| formula | space group | case | functional | remark | result |
|---|---|---|---|---|---|
| Nb4P5 | I4/m | - | MACE-MPA-0 (machine-learned potential) | - | bulk modulus 116 GPa |
| La1 Lu1 O3 | P3m1 | -0.75% uniaxial strain along [11-20] | PBEsol | - | mean electron mass 1.08 m_e |
| Li3ClI2 | Imm2 | - | GW (G₀W₀@PBEsol) | - | computed smallest direct gap 6.296 eV |
| Cu1 Ta1 | Pm3̄m | - | AM05 | - | density of states within about 0.2 eV of the Fermi level 0.466 states/eV per atom; mean Fermi velocity 3.684 10⁵ m/s |
| C6 Cr1 Si4 W1 | P3m1 | +2.4% biaxial strain in the (0001) plane | PBEsol | doubtful | energy relative to the unstrained cell 18.58 meV/atom |
| IAtCl2 | P-1 | - | HISS+SOC | - | computed band gap 1.53 eV |
| P1 Sc2 Se1 | Pmmn | -0.75% biaxial strain in the (001) plane | PBEsol | - | density of states within about 0.2 eV of the Fermi level 0.317 states/eV per atom; energy relative to the unstrained cell 1.332 meV/atom; mean in-plane stress, positive in tension -1.549 GPa |
| Co3 Ge1 Si2 Ti3 | P6̄ | - | LDA | doubtful: it includes the strain energy of another functional's geometry | energy of formation -0.83 eV/atom |
| Ir1 O8 Ti2 W1 | Cmm2 | - | r²SCAN | - | energy of formation -2.46 eV/atom |
| Al1 As2 In6 Sb5 | Cm | - | r²SCAN | - | lattice constant a 14.86 Å; lattice constant b 4.512 Å; lattice constant c 13.54 Å; density 5.420 g/cm³; mean distance to the nearest neighbour 2.705 Å; β of the conventional cell 95.77 ° |
| Cu3 Se2 | R32 | on the lattice of Pd3Se2 | r²SCAN | - | mean distance to the nearest neighbour 2.533 Å; mean distance from the Cu site to its 8 nearest neighbours 2.676 Å |
| C2 Co1 Ni4 Rh1 Zn2 | I4/mmm | - | PET-OMat-S (machine-learned potential) | without LO-TO splitting | top optical phonon 787 cm-1 |